Calculated properties

1. chalcopyrite ZnSiSb₂: DFT-PBEsol elastic constant C13 42.29 GPa, elastic constant C33 85.33 GPa, elastic constant C44 41.52 GPa, ν (Hill average) 0.262, aggregate compressional wave velocity V_P 4.388 km s⁻¹, polycrystalline transverse sound velocity 2.492 km s⁻¹
2. (100)-oriented YRuSn₃ surface (I4mm, #107), film thickness 7.0 Å: DFT (r2SCAN) (remark: doubtful: the cell's symmetry or starting geometry may have kept it from a lower structure) slab thickness d between the centres of the outermost atoms 5.148 Å, shortest interatomic distance d_min 2.505 Å
3. (010)-oriented NaSnF₂Br surface (P2₁/m, #11), film thickness 6.1 Å: hybrid DFT (HSE06) (remark: doubtful: it includes the strain energy of another functional's geometry) surface formation energy 0.17 J/m^2
4. barite (barium sulfate), (100) facet, film thickness 8.8 Å: r2SCAN+D3(BJ)-ATM electron affinity χ 0.78 eV
5. Au4ZnGe (Fddd), neutral Ge-on-Zn antisite, 36-atom cell: DFT-PBEsol average DOS within approximately ±0.4 eV of the Fermi level 0.367 states/eV per atom
6. (11-20)-oriented SrPdSb surface (P-6m2, #187), film thickness 11.3 Å: TASK average DOS within approximately ±0.2 eV of the Fermi level 0.518 states/eV per atom
7. HfNbTi₂C₄ (Cm, #8): SevenNet-0 (machine-learned potential) G_Hill 138.0 GPa, polycrystalline Young's modulus (Hill) 352.1 GPa, ν (Hill average) 0.275, aggregate compressional wave velocity V_P 7.590 km s⁻¹, polycrystalline transverse sound velocity 4.225 km s⁻¹, Debye temperature Θ_D from the average sound velocity 627.1 K
8. Cs2Se (Fdd2), (010) surface, 9.6 Å film: DFT (LDA) (remark: doubtful: it includes the strain energy of another functional's geometry) surface formation energy 0.13 J/m^2